When BiO8Si2Ta (1 0 0) (No. 119) (6.9 Å slab) is calculated with PBE, the CBM depth below vacuum is 3.90 eV. When a neutral vacant oxygen site (site 2 of 3) in MgO3Zn2 (No. 4) (24-atom simulation cell) is calculated with PBEsol, the mean outward NN displacement Δr around the defect is -0.111 angstrom and the maximum host-atom displacement is 0.281 angstrom. When CN7Si6 (No. 6) (long dopant–dopant distance) is calculated with LDA (remark: doubtful: the moment doesn't fit the electron count, so bands are partly filled on this k-mesh), the total spin magnetic moment of the cell is 1.845 Bohr magnetons and the largest local magnetic moment (spin contribution) is 0.337 Bohr magnetons. We ran PET-OMat-S (machine-learned potential) on corundum-type In2S3 (0001) (5.9 Å slab) and found that its specific surface energy is 0.22 J/m2.